Computed values

Crystal; Space group; System; Method; Result
Hf2TiTaN; P4/mmm, No. 123; -; r2SCAN+SOC; density of states within about 0.4 eV of the Fermi level 0.656 states/eV per atom
Fe5GaP; P4/mmm, No. 123; neutral Fe-on-P antisite, 28-site supercell; OFR2; "density of states within about 0.4 eV of the Fermi level 0.592 states/eV per atom; spin polarisation near the Fermi level -39.84 %; net spin moment of the cell 45.83 μB; largest spin moment on one atom 2.421 μB"
Ni3InSnS2; R-3m, No. 166; neutral In-site vacancy, 28-site supercell; LDA; density of states within about 0.4 eV of the Fermi level 0.497 states/eV per atom
Ni3Ag3Al2; Pmm2, No. 25; -; PBEsol; density of states within about 0.4 eV of the Fermi level 0.579 states/eV per atom
Sc4RuCo; I422, No. 97; -; BEEF-vdW; density of states within about 0.4 eV of the Fermi level 1.057 states/eV per atom
Hf4NbN5; I4/m, No. 87; neutral N-site vacancy (next to 5 Hf and 1 Nb), 30-site supercell; WC; density of states within about 0.4 eV of the Fermi level 0.310 states/eV per atom
ordered AlAs0.5Sb0.5; R-3m, No. 166; Te at the Sb position, 1 out of 13; HSE06; density of states within about 0.4 eV of the Fermi level 0.284 states/eV per atom
Y5S7; C2/m, No. 12; Br at the S position (site 2 of 4), 1 out of 21; AM05; density of states within about 0.4 eV of the Fermi level 0.248 states/eV per atom
Pd5Au2Ag; Pbam, No. 55; neutral Au-site vacancy, 32-site supercell; PBEsol; density of states within about 0.4 eV of the Fermi level 1.118 states/eV per atom
Pd12Sn3Bi; P4/mmm; neutral Bi-on-Sn antisite (site 1 of 2), 32-atom cell; r2SCAN; density of states within about 0.4 eV of the Fermi level 0.357 states/eV per atom
CsCl-type YRh; -; -; LDA; density of states within about 0.4 eV of the Fermi level 0.481 states/eV per atom
Ag2SnSb; P21/m, No. 11; neutral H interstitial defect, 32-site supercell; PBEsol; density of states within about 0.4 eV of the Fermi level 0.368 states/eV per atom
Mg3Pd4Sb; R-3m, No. 166; neutral Sb-site vacancy, 32-site supercell; HSE03; density of states within about 0.4 eV of the Fermi level 0.313 states/eV per atom
ScHf2Co4Si4; C2/m; neutral Sc-on-Hf antisite, 33-atom cell; AM05; density of states within about 0.4 eV of the Fermi level 0.660 states/eV per atom
Co2NiCuAl4; Amm2; neutral Cu-on-Ni antisite, 32-atom cell; HSE06; density of states within about 0.4 eV of the Fermi level 0.292 states/eV per atom
Cs4TlBi3; Pmm2; neutral Bi vacancy (site 2 of 3), 32-atom cell; BLYP; density of states within about 0.4 eV of the Fermi level 0.524 states/eV per atom